Calculated properties

Q: What does SevenNet-l3i5 (machine-learned potential) give for TiVGe4 [F222]?
A: The volume is 15.5 Å3/atom.

Task: estimate the PBEsol result for Sc3IrO6 [No. 148] ((0001)-plane biaxial strain: +0.5%) (remark: doubtful).
Answer: CBM effective mass 2.55 mₑ

Q: What does SevenNet-l3i5 (machine-learned potential) give for Lu2NO [No. 74]?
A: The volume is 12.9 Å3/atom.

Task: estimate the vdW-DF-cx result for Ta2Ti2BiSb [I4mm].
Answer: calculated band gap 0.00 eV

Task: estimate the r²SCAN+rVV10 result for ScMnPt4 [No. 216].
Answer: net magnetization 0.77 μB/atom

Task: estimate the PET-OMat-S+D3(BJ) (machine-learned potential) result for Rb2CaMgBi2 [No. 115].
Answer: Voigt–Reuss–Hill shear modulus 10.46 GPa, modulus of elasticity (Hill average) 26.54 GPa, C11 37.52 GPa, C12 8.97 GPa, C13 12.19 GPa and C33 30.79 GPa

Q: What does MS2 give for NbNi3Ge2 [No. 194] (remark: doubtful: it includes the strain energy of another functional's geometry)?
A: The formation energy from the elements is -0.39 eV per atom.

Task: estimate the PBEsol+U result for U3ReO12 [Im-3m] (remark: doubtful).
Answer: calculated band gap 0.00 eV

Q: What does r2SCAN give for Na2CaHfTe4 [P2/m] (+2% biaxial strain in the (010) plane)?
A: The energy relative to the unstrained structure is 4.735 meV/atom and the avg. in-plane stress (+ = tension) is 1.198 GPa.

Q: What does PET-OMat-S+D3(BJ) (machine-learned potential) give for ordered Ba0.5Sr0.25Ca0.25S [No. 74]?
A: The volume is 28.5 Å3/atom.

Q: What does r²SCAN-L give for MnCr2GeS6 [No. 146] (75% unlike-species pairs, R3 ordering)?
A: The net magnetization is 0.99 μB/atom.

Q: What does r2SCAN give for ordered Ga0.4Al0.6P [No. 160] (uniaxial ε_[11-20] = +3.6%, ε_⊥ = 0)?
A: The average nearest-neighbor distance is 2.379 Å, the shortest center-to-vertex distance in the P coordination polyhedron is 2.377 Å and the first-shell P bond distance (max.) is 2.412 Å.

Task: estimate the r²SCAN-L result for AgScPt2Ga2 [No. 164].
Answer: formation energy from the elements -0.72 eV per atom

Q: What does vdW-DF-cx give for MgIn2 [No. 139] (uniaxial strain ε = +3% along [110])?
A: The density of states N(E) averaged over approximately E_F ± 0.2 eV is 0.439 states/eV per atom, the mean Fermi velocity ⟨v_F⟩ is 11.20 10⁵ m/s, the energy relative to the unstrained structure is 1.580 meV/atom and the uniaxial stress (tension positive) is 0.728 GPa.

Q: What does PET-MAD-S 1.6 (machine-learned potential) give for SnGe6Se3S2Te2 [No. 44] (external pressure of 1 GPa)?
A: The volume is 24.1 Å3/atom.

Task: estimate the HSE06 result for V4WC4N [No. 166] (constrained to the Ti4WC4N lattice).
Answer: density of states N(E) averaged over approximately E_F ± 0.2 eV 0.455 states/eV per atom

Task: estimate the PBEsol result for zircon-type scandium vanadate.
Answer: formation energy from the elements -2.98 eV per atom

Q: What does PBEsol give for Y3ScO6 [No. 146] (uniaxial strain ε = -1.6% along [0001]) (remark: doubtful)?
A: The hole eff. mass (directional harmonic avg.) is 2.813 mₑ.

Q: What does SevenNet-l3i5 (machine-learned potential) give for Ti5W4Al [No. 123]?
A: The formation energy from the elements is -0.25 eV per atom.

Q: What does PBEsol give for Zr5IrIn4 [P4/mmm]?
A: The volume is 20.4 Å3/atom.

Task: estimate the WC result for PtCu6Ga [No. 187].
Answer: calculated band gap 0.00 eV

Q: What does PET-MAD-S 1.6 (machine-learned potential) give for MgHfZrAg [P4mm]?
A: The B_0 is 70 GPa.

Q: What does MS2 give for Cd2HgS3 [No. 44]?
A: The calculated band gap is 0.81 eV.

Task: estimate the r2SCAN result for ordered SrSe0.25Te0.75 [No. 65] (uniaxial strain ε = +2.4% along [100]) (remark: doubtful).
Answer: CBM effective mass 0.37 mₑ